Simulation summary

PBEsol gives the band of the O-H stretch of OH bonded to Si (2 modes per cell) at the reacting site after the step O-H* + O-MoOCl3* → (O)2MoOCl2* + HCl (earlier: MoOCl4 binds at O-H and loses Cl as HCl) on amorphous SiO2 with 4.1 OH per nm² (1.5 nm² cell) (remark: one small patch, and a learned potential made the glass; another conformer than in r2SCAN+rVV10; the product may have lower forms) a mean length of the stretching bonds of 0.970 Å.